DFT results

Co6Al5Ga3 (Pm), Pm order with 58% unlike pairs | HSE06 (remark: doubtful: it includes the strain energy of another functional's geometry) | E − E(Pm order, 75% unlike pairs) 2.664 meV per atom